{"compound": "RbLaF4", "space_group": "P4/mmm", "method": "hybrid DFT (HSE06)", "computed band gap [eV]": 8.56}